Computed values

crystal & space group & system & functional & remark & result \\
\hline
NiCo & Pmmn & neutral Co-site vacancy (next to 4 Co and 8 Ni), 24-atom cell, Ni-rich & PET-OMat-S (machine-learned potential) & - & formation energy 1.59 eV \\
NiZr$_2$Ge$_2$ & C2/m & - & DFT-LDA & - & DOS near E$_F$ (about ±0.2 eV) 0.557 states/eV per atom \\
TaBaSbO$_6$ & P312 & - & HSE & - & shear modulus (VRH average) 40.83 GPa; Young's modulus (Voigt–Reuss–Hill average) 107.1 GPa; energy of mixing ΔE$_{mix}$ (reference states: BaTa$_2$O$_6$ and BaSb$_2$O$_6$, both in space group P-31m) 34.80 meV atom⁻¹; Voigt-Reuss-Hill Poisson ratio ν$_{VRH}$ 0.312; v$_L$ (polycrystal) 4.881 km/s; transverse sound velocity v$_t$ of the polycrystalline aggregate 2.554 km/s \\
BaAu2GaSi & P4/nmm & (100) surface, 6.8 Å film & r2SCAN+SOC & doubtful: it includes the strain energy of another functional's geometry & surface energy γ 0.79 J m-2 \\
Sc$_3$Se & - & slab model of the (001) surface, about 8 Å thick, with In for the outermost Sc & AM05 & - & DOS near E$_F$ (about ±0.2 eV) 0.754 states/eV per atom \\
Al$_3$CuTi$_4$ & R3m & (11-20) surface, 5.7 Å film & optB88-vdW & doubtful: the cells may differ in a second way, such as a distortion that only some of them made, so their differences needn't come from the stated change & work function 3.34 eV \\
ordered Hg$_{0.5}$Zn$_{0.5}$O & R-3m & (11-20) surface, 4.8 Å film & GGA-PBEsol & - & calculated direct band gap 1.293 eV \\
CdMgSeTe & Cc & (010) surface, 13.2 Å film & r²SCAN & - & valence band maximum below the vacuum level 6.03 eV \\
Hf$_2$Mg$_3$ & R-3m & - & rVV10 & - & DOS near E$_F$ (about ±0.4 eV) 0.661 states/eV per atom \\
Ba2Ga3Al & Fmmm & La substituting for Ba (next to 4 Al and 8 Ga), 1 in 8 & PET-OMat-S (machine-learned potential) & - & substitution energy E$_{sub}$ -0.35 eV \\
PtRh & P4/nmm & (110) surface, 7.7 Å film & GGA-PBEsol & - & work function 5.46 eV \\
AgCuB$_2$C$_8$N$_8$ & F-43m & - & r²SCAN & - & photon energy at which the absorption coefficient reaches 10 μm⁻¹ 3.382 eV; reflectivity at 589 nm 8.666 %; n(589 nm) 1.834; extinction coefficient k at 589 nm 0.000; n(193 nm) 1.462; extinction coefficient k at 193 nm 0.099 \\
zinc-blende BP & F-43m & Cu substituting for B, 6.25% Cu & DSH & doubtful & total spin moment per cell 0.250 μ_B; largest local spin magnetic moment μ$_{spin}$ 0.033 μ_B \\
TaNbV10 & C2/m & - & r²SCAN & - & calculated band gap 0.00 eV \\
Pt2NiCuAl6 & P3m1 & - & r²SCAN & - & a-axis lattice constant 4.156 Å; lattice parameter c 10.08 Å \\
NiHf$_6$Se$_2$ & P-62m & (10-10) surface, 6.3 Å film & PBEsol+DMFT & - & largest paramagnetic-state d-shell local moment at long times 0.064 μ_B; largest unscreened (instantaneous) d-shell local moment 1.086 μ_B; quasi-particle mass in units of the bare band mass 1.019 \\
MoTaS$_2$Te$_2$ & Pm & - & r2SCAN+rVV10 & - & DOS near E$_F$ (about ±0.4 eV) 0.539 states/eV per atom \\
AlNb$_2$Sb$_3$ & P-4m2 & neutral interstitial Sb, 24-atom cell & GGA-PBEsol & - & DOS near E$_F$ (about ±0.4 eV) 0.386 states/eV per atom \\
CoTeI & Pmmn & sheet, 3 layers & PBEsol+DMFT & - & largest paramagnetic-state d-shell local moment at long times 0.208 μ_B; largest unscreened (instantaneous) d-shell local moment 1.357 μ_B; quasi-particle mass in units of the bare band mass 1.559 \\
AgInTiS3 & - & (010) film, about 8 Å thick (on the ordered crystal's own axes), with Li for the outermost In & HSE & doubtful: this k-mesh is coarse for a metal & valence band maximum below the vacuum level 4.80 eV \\
La4BiSbAsTe & P-1 & - & PET-OMat-S (machine-learned potential) & - & enthalpy of formation -1.39 eV/atom \\
Ti$_2$TaC$_3$ & P-3m1 & (11-20) surface, 9.2 Å film & r²SCAN & - & DOS near E$_F$ (about ±0.2 eV) 0.366 states/eV per atom \\
HfPd8Al2 & Immm & neutral Al vacancy, 33-atom cell, from the pure elements & PET-OMAD-S (machine-learned potential) & - & formation energy 3.63 eV \\
VSiTe & P4/nmm & Se dopant on a Te site, 1 in 8 & HSE06+D3(BJ) & - & substitution energy E$_{sub}$ -0.41 eV \\
HfZrC & P3m1 & (11-20) surface, 8.2 Å film & HISS & - & work function 3.22 eV \\
Cr2Se2ClI & Pmm2 & S substituting for I, 1 in 4 & HSEsol & - & calculated max. energy gap near E$_F$ 0.618 eV; calculated HOMO-LUMO energy gap ΔE$_{HL}$ 0.618 eV; total spin moment per cell 23 μ_B; largest local spin magnetic moment μ$_{spin}$ 3.133 μ_B \\
lithium niobite (LiNbO$_2$) & - & Ru dopant on a Li site, 1 in 8 & r2SCAN-L & - & substitution energy E$_{sub}$ 7.17 eV \\
GaAg$_2$SrGe & I4mm & (100) surface, 6.7 Å film & r²SCAN & - & work function 3.81 eV \\
molybdenum monoboride (MoB) & C2/c & Pt dopant on a Mo site, 1 in 14 & HSE & - & DOS near E$_F$ (about ±0.4 eV) 0.333 states/eV per atom \\
CoRh & I4$_1$/amd & (110) surface, 9.0 Å film & EV93 & - & DOS near E$_F$ (about ±0.2 eV) 1.335 states/eV per atom; spin polarization ratio near the Fermi energy -33.48 %; largest local spin magnetic moment μ$_{spin}$ 2.094 μ_B \\
RbKPb2I6 & R3 & Te substituting for I (site 1 of 2), 1 in 18 & vdW-DF-C09 & doubtful: it includes the strain energy of another functional's geometry & substitution energy E$_{sub}$ 2.51 eV \\
Sn$_6$CuAu$_7$Pd$_2$ & Pm & Ag dopant on an Au site (site 6 of 7), 1 in 14 & GGA-PBEsol & - & DOS near E$_F$ (about ±0.4 eV) 0.356 states/eV per atom \\